Computed values

tetragonal Ti4CuGa5 (P4/m) / r²SCAN / real dielectric function ε_1(633 nm) 2.7 / imaginary dielectric function ε_2(633 nm) 20
Sr2Ca (I4/mmm) / r²SCAN / real dielectric function ε_1(633 nm) -9.0 / imaginary dielectric function ε_2(633 nm) 5.0
cubic Ag2CuSn (F-43m) / r²SCAN / real dielectric function ε_1(633 nm) -1.7 / imaginary dielectric function ε_2(633 nm) 28
tetragonal ScMn2Sn2 (I4/mmm) / r²SCAN / real dielectric function ε_1(633 nm) 0.72 / imaginary dielectric function ε_2(633 nm) 17
orthorhombic Ba3(CN2)2 (Immm) / r²SCAN / real dielectric function ε_1(633 nm) -1.9 / imaginary dielectric function ε_2(633 nm) 8.6
hexagonal BaVSe3 (P6_3/mmc) / r²SCAN / real dielectric function ε_1(633 nm) 6.8 / imaginary dielectric function ε_2(633 nm) 3.4
monoclinic Zr8Co2Pt (C2/m) / r²SCAN / real dielectric function ε_1(633 nm) 0.12 / imaginary dielectric function ε_2(633 nm) 24
orthorhombic Y3Pt2Zn9 (Immm) / r²SCAN / real dielectric function ε_1(633 nm) -8.8 / imaginary dielectric function ε_2(633 nm) 16
tetragonal LaCu2Zn9 (I4_1/amd) / r²SCAN / real dielectric function ε_1(633 nm) -8.7 / imaginary dielectric function ε_2(633 nm) 32
monoclinic Li2Cu2HfTe4 (C2/m) / r2SCAN+rVV10 / real dielectric function ε_1(633 nm) 8.7 / imaginary dielectric function ε_2(633 nm) 12
trigonal La3ZnIn2 (P-3m1) / r²SCAN / real dielectric function ε_1(633 nm) -1.6 / imaginary dielectric function ε_2(633 nm) 23
tetragonal Zn2SnSb2 (I4cm) / r2SCAN+rVV10 / real dielectric function ε_1(633 nm) 2.4 / imaginary dielectric function ε_2(633 nm) 36
rhombohedral BaCa2Ag9 (R-3m) / r²SCAN / real dielectric function ε_1(633 nm) -13 / imaginary dielectric function ε_2(633 nm) 6.2
tetragonal NdCo2As2 (I4/mmm) / r²SCAN / real dielectric function ε_1(633 nm) 2.0 / imaginary dielectric function ε_2(633 nm) 15
monoclinic Y3Pd4In7 (C2/m) / r²SCAN / real dielectric function ε_1(633 nm) -11 / imaginary dielectric function ε_2(633 nm) 18
hexagonal Y5Ni3 (P6_3/mcm) / r²SCAN / real dielectric function ε_1(633 nm) -1.5 / imaginary dielectric function ε_2(633 nm) 19